crystal	system	functional	remark	result
reaction Mo(CH2CHCH2)Cp(CO)2* → Mo(CH2CHCH2)(CO)2* + (Cp)* on Mo(110) precovered with 4.6 NH per nm²	supercell area of 1.75 nm²	harmonic transition-state theory on r2SCAN+rVV10//rev-vdW-DF2	the same calculation in rev-vdW-DF2 missed its lab check on clean surfaces' barriers; a lower path may have been missed; only an estimate, as no saddle converged; may be too fast, as any rise to the separated fragments isn't counted; DFT didn't follow the whole path	log10 k_fwd (s⁻¹) at 200 °C -10.6; log10 k_fwd (s⁻¹) at 300 °C -6.4; log10 k_fwd (s⁻¹) at 400 °C -3.5; log10 of the reactive sticking coefficient at 300 °C, neglecting site blocking by the layer 0.0
step in which adsorbed CH3NC(CH3)NC and adsorbed O react to give adsorbed CH2NC(CH3)NC and adsorbed OH on Ru(10-15)	-	harmonic transition-state theory on r2SCAN+rVV10//rev-vdW-DF2	the same calculation in rev-vdW-DF2 missed its lab check on barriers	log₁₀(k1/s⁻¹), forward step, per site with θ = 1 for each adsorbed reactant, T = 200 °C -1.9; log₁₀(k1/s⁻¹), forward step, per site with θ = 1 for each adsorbed reactant, T = 300 °C 0.7; log₁₀(k1/s⁻¹), forward step, per site with θ = 1 for each adsorbed reactant, T = 400 °C 2.5; log10 of the reverse rate constant in s⁻¹ at 300 °C, per site at unit coverages 0.0
reaction Rh(C2H4)2(Cp)* → Rh(C2H4)(Cp)* + C2H4* on Rh(111)	-	harmonic transition-state theory on optB88-vdW//rev-vdW-DF2	the same calculation in rev-vdW-DF2 missed its lab check on barriers; a lower path, on which other bonds change too, may exist	log10 k_fwd (s⁻¹) at 200 °C -2.2; log10 k_fwd (s⁻¹) at 300 °C 0.5; log10 k_fwd (s⁻¹) at 400 °C 2.4; log10 of the reverse rate constant in s⁻¹ at 300 °C, per site at unit coverages -13.7; log10 of the probability of reaction per surface impingement from the gas at 300 °C -5.0